{"compound": "Ca6N", "space_group": "R-3", "method": "r²SCAN+rVV10", "V/N [Å^3/atom]": 33.8}
{"compound": "TlBiFe2O5", "space_group": "P4/mmm", "method": "r²SCAN+U", "density [g/cm3]": 8.39}
{"compound": "Tm2Ir5B2", "space_group": "R-3m", "method": "PBE", "formation enthalpy [eV atom⁻¹]": -0.75}
{"compound": "Ba2ThTiO6", "space_group": "Fm-3m", "method": "r2SCAN", "formation enthalpy [eV atom⁻¹]": -3.48}
{"compound": "Re2O5F", "space_group": "Cmmm", "method": "r2SCAN", "V/N [Å^3/atom]": 13.6}
{"compound": "Na2S", "space_group": "Pnma", "method": "HSE06", "calculated E_gap [eV]": 3.22}
{"compound": "TlGeBr3", "space_group": "Pnma", "method": "r²SCAN+rVV10", "V/N [Å^3/atom]": 29.7}
{"compound": "GdMgAgZn", "space_group": "F-43m", "method": "PBE", "total magnetic moment per atom [Bohr magnetons per atom]": 0.00}
{"compound": "perovskite RbMnF3", "space_group": "Pm-3m", "method": "r²SCANh", "calculated direct band gap [eV]": 5.06, "density [g/cm3]": 4.36, "observed": "density = 4.31 g/cm³"}
{"compound": "DyMoB3", "space_group": "P2_1/m", "method": "PBE", "density [g/cm3]": 8.38, "energy above the convex hull of competing phases [meV/atom]": -46, "density of states at the Fermi level [per eV per atom]": 0.24}
{"compound": "La2CrO6", "space_group": "I-42m", "method": "r2SCAN", "total magnetic moment per atom [Bohr magnetons per atom]": 0.00}
{"compound": "MoPt2Al7", "space_group": "P4mm", "method": "r2SCAN", "total magnetic moment per atom [Bohr magnetons per atom]": 0.00}
{"compound": "LuAu4", "space_group": "I4/m", "method": "PBE", "V/N [Å^3/atom]": 19.0}
{"compound": "Eu5Nb4MoO20", "space_group": "C2/c", "method": "r2SCAN", "remark": "the magnetic order is undecided", "maximum local magnetic moment [μB]": 6.11, "saturation magnetic polarisation Js [T]": 0.92, "Fermi-level spin polarization magnitude [%]": 100}
{"compound": "K2NaPdF6", "space_group": "I4/mmm", "method": "r2SCAN", "density [g/cm3]": 3.58, "energy above the convex hull of competing phases [meV/atom]": -3, "atomization energy per atom [eV atom⁻¹]": 3.69, "observed": "density = 3.56 g/cm³ (tetragonal, calculated from X-ray cell)"}
{"compound": "WMoC", "space_group": "Pna2_1", "method": "r2SCAN", "V/N [Å^3/atom]": 12.4}
{"compound": "Hf3Nb6Se", "space_group": "Cmcm", "method": "r2SCAN", "density [g/cm3]": 10.25, "energy above the convex hull of competing phases [meV/atom]": 80, "atomization energy per atom [eV atom⁻¹]": 6.22, "density of states at the Fermi level [per eV per atom]": 1.06}
{"compound": "Rb3FeO3", "space_group": "C2/m", "method": "r2SCAN", "formation enthalpy [eV atom⁻¹]": -1.57}
{"compound": "La5Pb3Br", "space_group": "P63/mcm", "method": "PBE", "density [g/cm3]": 7.88, "energy above the convex hull of competing phases [meV/atom]": -61, "atomization energy per atom [eV atom⁻¹]": 4.34, "density of states at the Fermi level [per eV per atom]": 0.87}
{"compound": "TiMnCuBe3", "space_group": "R3m", "method": "r2SCAN", "total magnetic moment per atom [Bohr magnetons per atom]": 0.33}
{"compound": "Sr2Au6Cd11", "space_group": "R-3m", "method": "r2SCAN", "density [g/cm3]": 10.38, "energy above the convex hull of competing phases [meV/atom]": 37, "density of states at the Fermi level [per eV per atom]": 0.35}
{"compound": "B2 AuZn(110) surface", "method": "r2SCAN", "specific surface energy [J m-2]": 0.90}
{"compound": "Fr2NbOF5", "space_group": "I4mm", "method": "DD-r²SCANH with spin-orbit coupling", "minimum direct energy gap less the fundamental gap with the dielectric-dependent hybrid DD-r²SCANH [eV]": 0.00}
{"compound": "LiGaF4", "space_group": "C2221", "method": "r2SCAN", "total magnetic moment per atom [Bohr magnetons per atom]": 0.00}
{"compound": "TiWCo2Ge2", "space_group": "I-42d", "method": "HSE06", "calculated direct band gap [eV]": 1.73}
{"compound": "Cs2LiVCl6", "space_group": "P-3m1", "method": "r²SCAN+U+rVV10", "total magnetic moment per atom [Bohr magnetons per atom]": 0.00}
{"compound": "ScCoSb", "space_group": "Pnma", "system": "ISPIN = 1", "method": "r2SCAN", "modulus of rigidity (G) [GPa]": 52, "Young modulus [GPa]": 135}
{"compound": "RhOF", "space_group": "P63mc", "method": "optB86b-vdW", "formation enthalpy [eV atom⁻¹]": -1.06}
{"compound": "CrNpS3", "space_group": "Pnma", "method": "r2SCAN", "density [g/cm3]": 6.79, "atomization energy per atom [eV atom⁻¹]": 4.97}
{"compound": "gamma′-Ni3Al", "space_group": "Pm-3m", "method": "r2SCAN", "density [g/cm3]": 7.69, "energy above the convex hull of competing phases [meV/atom]": -34, "atomization energy per atom [eV atom⁻¹]": 4.81, "density of states at the Fermi level [per eV per atom]": 0.51, "observed": "density = 7.5 g/cm³, cohesive energy = 4.62 eV per atom (L1_2)"}
{"compound": "Ag4IrO4", "space_group": "I4/m", "method": "r2SCAN", "total magnetic moment per atom [Bohr magnetons per atom]": 0.00}
{"compound": "Mg(ClO4)2·4H2O", "space_group": "C2/m", "method": "a fit to the RPA's screening (on r²SCAN's bands)", "screening wavenumber [Å⁻¹]": 1.40}